DFT results

According to HSEsol, ordered SrTe₀.₇₅Se₁.₂₅ [P1, no. 1] (remark: doubtful: it includes the strain energy of another functional's geometry) has a mixing energy relative to SrSe₂ and SrTe₂ in the C2/c structure of 18.63 meV per atom.